DFT results

| Compound | Case | Method | Remark | Result |
|---|---|---|---|---|
| freestanding HfO2 membrane with (001) faces and 6 cation layers, derived from the monoclinic P21/c polymorph | NH3 coverage of 2 per 26 Å² on each side | r2SCAN+rVV10 | not checked against measurements | surface energy (mean of both faces, relative to the crystal and free NH3 at 0 K) 0.45 J/m2; energy relative to the bulk monoclinic (P21/c) phase and free NH3 at 0 K 124.0 meV per cation; energy change from the bare film (per NH3 taken up, negative if favorable) -1.301 eV |
| freestanding ZrO2 membrane with (-111) faces and 4 cation layers, derived from the monoclinic P21/c polymorph | bare surfaces | r2SCAN on r2SCAN+rVV10 geometries | not checked against measurements | surface energy (mean of both faces) 1.14 J/m2; energy relative to the bulk monoclinic (P21/c) phase 394.3 meV per cation; magnitude of the difference between its faces' vacuum levels 0.00 eV |
| freestanding (101)-oriented tetragonal Hf0.5Zr0.5O2 (P42/nmc) thin film with a thickness of 5 cation layers | indices based on a 3.6 × 3.6 × 5.2 Å unit cell, layered Hf/Zr ordering, 1 adsorbed NH3 per face, 45 Å² surface cell | LDA on r2SCAN+rVV10 geometries | not checked against measurements; it may have no barrier to the lower form; only metastable | surface energy (mean of both faces, relative to the crystal and free NH3 at 0 K) 0.87 J/m2; energy relative to the bulk monoclinic (P21/c) phase and free NH3 at 0 K 329.7 meV per cation; energy change from the bare film (per NH3 taken up, negative if favorable) -1.613 eV |